Simulation summary

At the HSE06 on r2SCAN geometries level, a Ga atom (bonded to 4 O; 2.94 Å from the defect) at interstitial H (charge -1; as H on metal; nearest metals Ga at 1.6 Å, Ga at 2.5 Å, Zn at 2.6 Å, Ga at 2.9 Å and Ga at 3.1 Å) in Ga-Zn-O in the amorphous phase (Ga:Zn at. ratio 2:1) (remark: such values missed their lab check; a learned potential made the glass; usually not the lowest form at this charge; the sign means little, as η is near 1) shows a C_Q(⁷¹Ga) of 13.7 MHz.
According to rev-vdW-DF2, an ordered monolayer of the sulfonic acid C8H18O3S (R-SO3H → RSO3* + ½ H2, R = octyl) on bare Ag(111) (4.63 molecules per nm², 1 per cell) has a gauche defect count of the molecular tails of 0 per cell, an average number of bonds to the surface of 3 per molecule and a mean bond length between adsorbate O and surface Ag of 2.32 Å.
According to LAK on r2SCAN geometries, a Ga atom (bonded to 4 O; 3.01 Å from the defect) at interstitial H (charge +1; as a hydroxyl; nearest metals Ga at 2.5 Å, Zn at 2.5 Å, Zn at 2.8 Å, Ga at 3.0 Å and Zn at 3.3 Å) in Ga-Zn-O in the amorphous phase (Ga:Zn at. ratio 1:2) (remark: such values missed their lab check; a learned potential made the glass; includes a lasting rearrangement of the glass) has a C_Q(⁷¹Ga) of -8.2 MHz.
At the HISS level, a-InGaZnO (In:Ga:Zn = 1:4:1) with one O atom replaced by Cl (parent site O, CN = 3: Ga (1.91 Å), Zn (1.92 Å), In (2.44 Å)) (remark: a learned potential made the glass; not checked against measurements; one site in one model) shows a Fermi level, counted upwards from the conduction band minimum, at which the ion takes two electrons and parts into a neutral O vacancy and a distant ion (charge +1) of 0.44 eV.
At the rev-vdW-DF2 level, the band of the rock of CH3 bonded to O (4 modes per cell) at the reacting site after the step O-Hf(OMe)3* + H2S → O-Hf(OMe)2(SH)* + MeOH (earlier: Hf(OMe)4 monomer binds at O-H and loses OMe as MeOH) on α-cristobalite SiO2(101) with 4.9 single silanols per nm² (1.6 nm² cell) (remark: such values missed their lab check in r2SCAN+rVV10; the product may have lower forms) shows a harmonic freq. (intensity-weighted avg.) of 1142 cm^-1.
According to DFT-r2SCAN, Si3Ge (space group P-4m2) in which Zn replaces 2.08% of the Si atoms (7.5×10²⁰ cm⁻³) (ordered-alloy crystal, periodically repeated neutral dopant, C2v site next to 2 Si and 2 Ge, fixed undoped r2SCAN cell, no spin–orbit coupling) (remark: not checked against measurements; another form is close in energy, and other methods may prefer it) has an energy of the conduction valley at 0.33 of the way from Γ to Z relative to the band edge in the undoped host of 0.189 eV and a change on doping of the conduction-band valley energy at 0.33 from Γ to Z relative to E_C of 0.007 eV.
According to r2SCAN on r2SCAN+rVV10 geometries, a surface Si atom (bonded to O, Si and Ge, and to O of the adsorbate; 1.4 Å below the adsorbate-free surface's top heavy atom) beside reacted hexafluoroacetylacetone (enol) (inserted into a surface Ge-Si bond) on (100) surface of Si0.5Ge0.5 with each dimer capped by OH at silicon and H at germanium, the groups alternating sides along the row (0.82 nm⁻² coverage) (remark: one random arrangement of the alloy; other products may be lower) has a ground-state partial charge on Si from Bader analysis of 1.69 e and a final-state Bader charge of Si, including the core-hole charge of 1.10 e.
At the r2SCAN+rVV10//rev-vdW-DF2 level, the dissociation of adsorbed CH3OH to adsorbed CH3 and OH on the Mo(110) surface with PF3 preadsorbed at a coverage of 3.6 nm⁻² (lateral cell area: 1.12 nm²) (remark: the same calculation in rev-vdW-DF2 missed its lab check on clean surfaces' barriers) shows an activation energy from the adsorbed reactant of 1.15 eV, a transition-state energy relative to the separately adsorbed products of 3.10 eV and a change in transition-state energy from the clean surface, with both energies relative to the gas of -0.34 eV.
According to rev-vdW-DF2, the reaction SiHCl3* → SiHCl2* + Cl* on Si-terminated PtSi(011) (axes b < a < c) precovered with 3.8 PF3 per nm² (lateral cell area: 1.58 nm²) (remark: this method missed its lab check on clean surfaces' barriers; the layer has a lower arrangement that the search missed; the barrier may be too high, as the path starts above the reactants' lowest state; the layer rearranges into a higher form than its reference, and a lower one may exist; the saddle is mainly another motion than the bond's breaking) has an activation energy from the adsorbed reactant of 0.82 eV and an energy of the activated complex relative to the reactant in the gas phase of 0.37 eV.
At the DFT-r2SCAN level, layer-ordered wurtzite AlN with Y on 8.33% of cation sites, filling one basal plane after the next adjacent one (Al44Y4N48 cell relaxed to zero stress, P reversal in 48 f.u., lowest-energy path obtained with no constraints imposed) (remark: not checked against measurements) shows an energy barrier for polarization reversal of 79.6 meV per formula unit.
At the DFT-r2SCAN level, zinc blende AlN co-doped with 16.7% Zn and 16.7% Ge on the cation sites (no applied stress, one SQS realization with cell contents Al32Zn8Ge8N48) (remark: not checked against measurements) shows a lattice constant a of 4.415 Å.
At the G0W0@ωB97X-D3(BJ)//ωB97X-D3(BJ) level, gaseous NF2Cl (name: chlorodifluoroamine) (remark: not checked against measurements) shows a BE of occupied level 9 (levels counted from the highest, degeneracies grouped) of 20.5 eV, a BE of occupied level 10 (levels counted from the highest, degeneracies grouped) of 24.8 eV, a BE of occupied level 11 (levels counted from the highest, degeneracies grouped) of 29.2 eV, a BE of occupied level 12 (levels counted from the highest, degeneracies grouped) of 38.7 eV and a BE of occupied level 13 (levels counted from the highest, degeneracies grouped) of 41.1 eV.
At the r2SCAN on HSE06 geometries level, an O interstitial neighboring a Zr atom occupying a Hf lattice site in monoclinic HfO2 (charge -1, spin 1/2, about C1 symmetry, nucleus: Zr with 8 O at 2.06 to 2.38 Å, part of the defect, 2.35 Å from the atom with the most spin) (remark: this charge is never the stable one) shows a quadrupolar coupling constant of ⁹¹Zr of -34.3 MHz and a net spin within the atom's Voronoi cell of -0.005 electrons.
At the r2SCAN+rVV10 level, Mg-Ti co-doped h-BN-like AlN (8.33% Mg, 8.33% Ti of cation sites), constrained to be planar (on a wurtzite-phase (0001) template at -2% epitaxial strain, single quasirandom Al40Mg4Ti4N48 supercell) shows a cell volume normalized per cation site of 18.60 Å³, an axial ratio c/a of 1.464 and a mean in-plane stress (tensile positive) of -46.6 GPa.
According to G0W0@ωB97X-D3(BJ)//ωB97X-D3(BJ), gaseous RuCpCl(CO) (name: carbonylchloro(cyclopentadienyl)ruthenium) (remark: not checked against measurements) has a BE of occupied level 1 (levels counted from the highest, degeneracies grouped) of 8.3 eV, a BE of occupied level 2 (levels counted from the highest, degeneracies grouped) of 8.6 eV, a BE of occupied level 3 (levels counted from the highest, degeneracies grouped) of 8.8 eV, a BE of occupied level 4 (levels counted from the highest, degeneracies grouped) of 10.3 eV, a BE of occupied level 5 (levels counted from the highest, degeneracies grouped) of 10.4 eV and a BE of occupied level 6 (levels counted from the highest, degeneracies grouped) of 10.9 eV.
At the DFT-r2SCAN level, Ir solute in MoP (space group P-6m2) (chemical potentials bounded by the elemental phases or spontaneous vacancy formation, competing compounds not considered) (remark: not checked against measurements) shows an activation energy for interstitial diffusion at equilibrium under Mo-rich conditions, referenced to the most stable site of 5.88 eV and an activation energy for interstitial diffusion at equilibrium under P-rich conditions, referenced to the most stable site of 7.29 eV.
At the ωB97M-V//ωB97X-D3(BJ) level, the gas-phase protolysis WH2Cp2 + CH3CH2OH → WH(CH3CH2O)Cp2 + H2 (remark: this method missed its lab check on transition metals' reaction enthalpies) shows a ΔH_rxn at 298 K of 13.2 kJ/mol, a Gibbs free energy of reaction at 100 °C and 1 bar of 34.2 kJ/mol, a Gibbs free energy of reaction at 200 °C and 1 bar of 40.0 kJ/mol, a Gibbs free energy of reaction at 300 °C and 1 bar of 45.7 kJ/mol and a Gibbs free energy of reaction at 400 °C and 1 bar of 51.1 kJ/mol.
According to rev-vdW-DF2, the CH3CH2I* → CH3CHI* + H* step on an Rh(111) slab with 2.5 Me-amd per nm² already adsorbed (1.57 nm² cell, Me-amd: N,N'-dimethylacetamidinate) (remark: this method missed its lab check on clean surfaces' barriers; the barrier may be too high, as the path starts above the reactants' lowest state; the clean surface's cell may differ in width; the clean surface's value is doubtful) has a change in transition-state energy from the clean surface, with both energies relative to the gas of 1.08 eV.
According to HSEsol, a Sc atom occupying a Si lattice site neighboring a Be atom occupying a Si lattice site in 4H-SiC (most stable geometry for each charge state) (remark: not checked against measurements) has a lowest principal value of the force dipole tensor at defect charge q = 0 (positive when it dilates the crystal) of -3.4 eV, a middle principal value of the elastic dipole tensor P_ij at q = 0 (positive = expands the crystal) of 11.0 eV and a P_1 in the 0 charge state (elastic dipole principal values ordered P_1 ≥ P_2 ≥ P_3, positive for dilatation of the crystal) of 20.1 eV.
At the HISS level, V_Ge near the SiO2/Si0.25Ge0.75(001) interface (Si0.25Ge0.75 strain-relaxed) (interface 2, 4.7 Å into the Si0.25Ge0.75, site coordinated by 3 Ge and 1 Si, Fermi level at the valence-band maximum of Si0.25Ge0.75, relative to Ge) (remark: one site in one model; includes a wider rearrangement of the stack; not checked against measurements) shows a ΔE_f, charge state 0 of 3.83 eV.
According to rev-vdW-DF2 on r2SCAN+rVV10 geometries, one H2 molecule in amorphous phase of Ta3N5 (at one cell's bottleneck, in a ring of 4 Ta and 4 N atoms, centred 1.9 Å from the nearest atom of the undisturbed glass, closest contact H to N 1.90 Å) (remark: not checked against measurements; a learned potential made the glass; bonds of the glass change; for the intact gas, which may also react with the glass) has a permeation energy barrier ΔE_perm (top of the easiest pathway through the glass, with the free gas as zero) of 1.56 eV and an energy barrier for diffusion along the easiest path through the glass (highest point minus lowest-energy site) of 1.63 eV.
According to DFT-r2SCAN, Ti GB diffusion in fcc Ir (along the Σ3(111)[1-10] STGB) (remark: this method missed its lab check) has a segregation energy, E_seg, with respect to the most stable bulk site in Ir (negative for attraction) of -0.14 eV.
According to optB86b-vdW on r2SCAN geometries, Pd migration by the vacancy mechanism in TaSi2 (space group P6222) (on Ta's site, paired with a vacancy of Ta) (remark: the same calculation in r2SCAN missed its lab check; an upper bound) has a diffusion activation energy at constant vacancy concentration of 5.03 eV.
At the binary-encounter-Bethe (BEB) theory on G0W0 levels//ωB97X-D3(BJ) level, gaseous Cr(acac) (name: (acetylacetonato)chromium) (remark: not checked against measurements) shows a σ_ion (total, electron impact, 50 eV) of 19.9 Å², a σ_ion (total, electron impact, 70 eV) of 21.3 Å², a σ_ion (total, electron impact, 100 eV) of 21.1 Å², a σ_ion (total, electron impact, 200 eV) of 17.4 Å², a σ_ion (total, electron impact, 500 eV) of 10.6 Å² and a σ_ion (total, electron impact, 1000 eV) of 6.55 Å².